Computed values

amorphous Ga-Zn-O with Ga:Zn = 1:1, Zn atom (bonded to 4 O; 3.42 Å from the defect) at an O vacancy holding two H (charge 0; as two H on metals; the missing O was bonded to 1 Ga and 2 Zn; nearest metals Ga at 1.8 Å, Zn at 2.0 Å, Zn at 2.1 Å, Zn at 2.8 Å and Zn at 3.7 Å) by HSE06 on r2SCAN geometries (remark: such values missed their lab check; a learned potential made the glass) → C_Q(⁶⁷Zn) -12.7 MHz